Computed values

PBEsol run on Hf9Pd11 (space group I4/m), at 4 GPa finished: atomic volume = 17.1 Å3/atom
optB88-vdW run on MnRu4Pb3 (space group I4/mmm, #139) finished: atomic volume = 17.2 Å3/atom